Simulation summary

compound & symmetry & system & theory & atomic volume [Å3/atom] \\
\hline
monoclinic ScNiTiSi$_{2}$ & C2/m & - & PET-OMat-S (machine-learned potential) & 15.1 \\
tetragonal Hf$_{2}$MnAu$_{9}$ & P4/mmm & - & r²SCAN & 18.0 \\
Li2BaSnO4 & I-42m & - & HSE & 14.0 \\
Zn2GaMg & Pmma & +2% uniaxial strain along [001] & MACE-MPA-0 (machine-learned potential) & 17.3 \\